First-principles data

At the optB88-vdW//r2SCAN+rVV10 level, MoO2Cl2 adsorbed on a full inhibitor layer of butanethiol (bound by BuSH + OH* → C4H9S* + H2O; 5.5 per nm²) on hydroxylated wurtzite ZnO(0001), with 5.6 bridging OH per nm² (1.44 nm² cell) (remark: not checked against measurements; the polar slab has an unscreened field) shows a molecular adsorption energy (negative if bound) of -0.39 eV. At the r2SCAN+rVV10 level, H2O adsorbed on a full inhibitor layer of octylphosphonic acid (bound by OctPO3H2 → PC8H18O3* + ½ H2; 5.4 per nm²) on bare copper(111) (1.48 nm² supercell) (remark: this method missed its lab check on layers' densities and losses; includes a rearrangement of the surface) shows a molecular adsorption energy (negative if bound) of -0.28 eV. According to HSE06-D3(BJ)//r2SCAN+rVV10, MoO2Cl2 adsorbed on a full inhibitor layer of ethanol (bound by EtOH + OH* → C2H5O* + H2O; 3.4 per nm²) on amorphous MoO3 with 4.1 OH per nm² (a model of molybdenum's native oxide) (1.46 nm² cell) (remark: not checked against measurements; one patch of a glass that a learned potential made) has a molecular adsorption energy (negative if bound) of -0.84 eV. According to rev-vdW-DF2//r2SCAN+rVV10, H2O adsorbed on a full inhibitor layer of butanoic acid (bound by nPrCOOH + OH* → C4H7O2* + H2O; 3.4 per nm²) on amorphous SiO2 film surface with an areal OH density of 4.1/nm² (1.45 nm² supercell) (remark: r2SCAN+rVV10 missed its lab check on layers' densities and losses; one patch of a glass that a learned potential made; the slab has a lower form) has a molecular adsorption energy (negative if bound) of -0.46 eV. At the r2SCAN+rVV10 level, H2 adsorbed on hydroxylated monoclinic ZrO2(-111), with 4.5 bridging OH per nm², carrying the product of O-H* + Ru(PhEt)(Et-chd) → O-Ru(PhEt)(Et-chd·H)* (1.33 nm² supercell) (remark: not checked against measurements) shows a molecular adsorption energy (negative if bound) of -0.25 eV. At the HSE06-D3(BJ)//r2SCAN+rVV10 level, bis(ethylbenzene)molybdenum adsorbed on amorphous InGaZnO4 film surface with an areal OH density of 6.9/nm² (1.16 nm² supercell) (remark: not checked against measurements; an electron probably moves on adsorption; one patch of a glass that a learned potential made; the slab has a lower form) shows a molecular adsorption energy (negative if bound) of -1.40 eV. At the optB88-vdW//r2SCAN+rVV10 level, bis(ethylcyclopentadienyl)ruthenium adsorbed on a full inhibitor layer of butylsilane (bound by SiH3(nBu) → SiC4H11* + ½ H2; 5.6 per nm²), less one molecule per cell, on clean TiN(100) surface (1.78 nm² supercell) (remark: not checked against measurements) shows a molecular adsorption energy (negative if bound) of -0.84 eV. According to r2SCAN+rVV10, (dimethylamino)trimethylsilane adsorbed on θ-TaN(0001) (full NH layer at the lattice positions of the next N) (0.89 nm² supercell) (remark: not checked against measurements; a structure isn't fully relaxed) has a molecular adsorption energy (negative if bound) of -0.67 eV. According to rev-vdW-DF2//r2SCAN+rVV10, MoCl5 adsorbed on a full inhibitor layer of benzenethiol (bound by PhSH → C6H5S* + ½ H2; 2.0 per nm²) on bare W(110) (1.48 nm² cell) (remark: not checked against measurements; the inhibitors move aside, over an unknown barrier) has a molecular adsorption energy (negative if bound) of -3.79 eV. At the r2SCAN+rVV10 level, MoCl5 adsorbed on a full inhibitor layer of butanethiol (bound by BuSH + OH* → C4H9S* + H2O; 5.8 per nm²) on hydroxylated (0001) surface of hexagonal La2O3 with 10.0 OH groups per nm² (1.20 nm² supercell) (remark: not checked against measurements; the slab has a lower form; the surface has many forms, and lower ones may exist) shows a molecular adsorption energy (negative if bound) of -0.53 eV. At the ωB97M-V//r2SCAN+rVV10 level, tetrakis(dimethylamido)hafnium adsorbed on a full inhibitor layer of aniline (bound by aniline + OH* → C6H6N* + H2O; 4.6 per nm²), less one molecule per cell, on hydroxylated monoclinic HfO2(-111), with 2.3 terminal OH and 2.3 bridging OH per nm² (1.31 nm² cell) (remark: not checked against measurements) shows a molecular adsorption energy (negative if bound) of -0.87 eV. At the rev-vdW-DF2//r2SCAN+rVV10 level, H2 adsorbed on a full inhibitor layer of trimethylamine (bound by NMe3 → C3H8N* + ½ H2; 3.3 per nm²) on bare Mo(110) (1.54 nm² cell) (remark: r2SCAN+rVV10 missed its lab check on layers' densities and losses) shows a molecular adsorption energy (negative if bound) of -0.11 eV. At the optB88-vdW//r2SCAN+rVV10 level, tricarbonyl(trimethylenemethane)ruthenium adsorbed on a full inhibitor layer of bis(dimethylamino)dimethylsilane (bound by SiMe2(NMe2)2 → SiC4H12N* + C2H6N*; 1.3 per nm²) on clean C54-TiSi2(001) surface (1.57 nm² supercell) (remark: not checked against measurements; includes a rearrangement of the surface; the adsorbed molecule has taken so much charge that it has all but reacted; the slab has a lower form) shows a molecular adsorption energy (negative if bound) of -1.43 eV. According to optB88-vdW//r2SCAN+rVV10, HfCl4 adsorbed on (110) face of silicon in which every outermost atom carries one hydrogen atom (1.25 nm² supercell) (remark: not checked against measurements) has a molecular adsorption energy (negative if bound) of -0.50 eV. According to r2SCAN+rVV10, tricarbonyl(trimethylenemethane)ruthenium adsorbed on a full inhibitor layer of 1,3-diisopropylimidazol-2-ylidene (bound by IiPr → C9H15N2* + ½ H2; 1.9 per nm²), less one molecule per cell, on bare ruthenium(0001) (1.57 nm² supercell) (remark: not checked against measurements) has a molecular adsorption energy (negative if bound) of -3.98 eV. According to HSE06-D3(BJ)//r2SCAN+rVV10, H2O adsorbed on a full inhibitor layer of octylphosphonic acid (bound by OctPO3H2 + NH2* → PC8H18O3* + NH3; 4.3 per nm²) on amorphous Si3N4, surface groups: 4.3 NH2/nm² + 4.3 NH/nm² (1.16 nm² supercell) (remark: r2SCAN+rVV10 missed its lab check on layers' densities and losses; one patch of a glass that a learned potential made; the slab has a lower form) has a molecular adsorption energy (negative if bound) of -0.13 eV.